{"formula": "γ-LiAlO2", "xc": "G0W0 from r2SCAN", "calculated excess of the least direct gap over the band gap by G0W0, before the exciton [eV]": 0.00}
{"formula": "Bi2Sn2Se2S3", "sg": "P-3m1", "xc": "G0W0 from r2SCAN", "calculated excess of the least direct gap over the band gap by G0W0, before the exciton [eV]": 0.00}
{"formula": "KAsO3", "sg": "Pbcn", "xc": "G0W0 from r2SCAN", "calculated excess of the least direct gap over the band gap by G0W0, before the exciton [eV]": 0.00}
{"formula": "Ca(OH)Br", "sg": "P63mc", "xc": "G0W0 from r2SCAN", "calculated excess of the least direct gap over the band gap by G0W0, before the exciton [eV]": 0.00}